DFT results

[HSE] Co2Ni3Si10 (#139), Ge_Si center (site 1 of 3), 10% Ge-doped: density of states within about 0.4 eV of the Fermi level = 0.135 states/eV per atom
[r²SCAN+D4] RbLaS2 (11-20) (#166), t_film = 6.4 Å: electron affinity = 1.88 eV
[PET-OMat-S (machine-learned potential)] ordered In0.75Ga0.25P0.75Sb0.25 (#38): bulk modulus = 54 GPa
[HSE] ordered Cs2TlRhBr0.5Cl5.5 (#99), long dopant–dopant distance: computed widest gap near the Fermi level = 2.554 eV, computed gap between filled and empty levels = 2.554 eV, interaction energy of the pair (negative for attraction) = 0.031 eV